## ZrNiPt₆ (C2/m)
DFT-r2SCAN results
ΔEf: -0.5 eV/atom

## BaSr₄Pd (C2/c)
DFT-r2SCAN results
ΔEf: -0.2 eV/atom

## Na₂MnSi₂O₆ (Pnnm)
r²SCAN+U results
ΔEf: -2.7 eV/atom

## Sr₂FeO₃ (Immm)
r²SCAN+U results
ΔEf: -2.6 eV/atom